Formula, System, Method, Remark, ⟨ε_∞⟩
barium-doped tetragonal Hf0.5Zr0.5O2 (space group P42/nmc) with Ba on 3.12% of its cation sites and compensating vacancies on 1.56% of its O sites, "film constrained in plane to the (111) net of the polar phase, biaxially strained by 0%, own lowest-energy orientation, alloy modeled by one Zr16Hf15BaO63 SQS", LDA, "not checked against measurements; the tetragonal cell is distorted, and is tetragonal only on average", 5.35
"(Lu, Ta) co-doped monoclinic HfO2 (P21/c) with 3.12% Lu and 3.12% Ta on the cation sites", "zero pressure, one Hf30LuTaO64 SQS", LDA, not checked against measurements, 5.01
"gallium and tantalum co-doped tetragonal-phase Hf0.5Zr0.5O2 (P42/nmc), at 3.12% and 3.12% of cation sites, respectively", "zero pressure, one Hf15Zr15GaTaO64 SQS", PBEsol, not checked against measurements, 5.37
tetragonal ZrO2 (P42/nmc), "0% biaxial strain relative to the polar phase's (011) plane, lowest-energy orientation for this phase", LDA, not checked against measurements, 5.55
tetragonal (P42/nmc) ZrO2 with Mg on 6.25% of the cation sites and compensating vacancies on 3.12% of the O sites, "clamped to the polar phase's (001) plane at 0% biaxial strain, in its own lowest orientation, one quasi-random Zr30Mg2O62 cell", r2SCAN+rVV10, "not checked against measurements; the tetragonal cell is distorted, and is tetragonal only on average", 4.92
orthorhombic Pca2_1 ZrO2 with La and Ce on 12.5% and 6.25% of the cation sites and compensating V_O on 3.12% of the O sites, "zero pressure, one Zr26La4Ce2O62 SQS", HSE06, not checked against measurements; the polar phase is strongly distorted, 4.64
tetragonal (P42/nmc) Hf0.5Zr0.5O2 with Sr on 3.12% of the cation sites and compensating vacancies on 1.56% of the O sites, "clamped to the polar phase's (111) plane at -2% biaxial strain, in its own lowest orientation, one quasi-random Zr16Hf15SrO63 cell", r2SCAN+rVV10, "not checked against measurements; the tetragonal cell is distorted, and is tetragonal only on average", 4.86
"HfO2 in the monoclinic P21/c phase, V substituting on 3.12% of cation sites and N on 1.56% of anion sites", "zero pressure, one Hf31VO63N SQS", LDA, not checked against measurements, 5.12
polar Pca2₁ phase of HfO2 with 12.5 cat.% Lu and compensating vacancies on 3.12% of O sites, "zero pressure, one Hf28Lu4O62 SQS", r²SCAN, not checked against measurements, 4.57
gadolinium-doped tetragonal HfO2 (space group P42/nmc) with Gd on 12.5% of its cation sites and compensating vacancies on 3.12% of its O sites, "film constrained in plane to the (111) net of the polar phase, biaxially strained by +2%, own lowest-energy orientation, alloy modeled by one Hf28Gd4O62 SQS", PBEsol, "not checked against measurements; the tetragonal cell is distorted, and is tetragonal only on average", 5.02
"polar orthorhombic (Pca21) ZrO2 with Al on 6.25% of the cation sites, Sc on 6.25% of the cation sites and compensating vacancies on 3.12% of the O sites", "stress-free, one quasi-random Zr28Al2Sc2O62 cell", r²SCAN, not checked against measurements; the polar phase is strongly distorted; a more distorted form of the stress-free polar phase is lower, 4.84
monoclinic (P21/c) Hf0.5Zr0.5O2 with Mn on 9.38% of the cation sites and compensating vacancies on 4.69% of the O sites, "stress-free, one quasi-random Zr15Hf14Mn3O61 cell", r2SCAN+rVV10, not checked against measurements, 4.67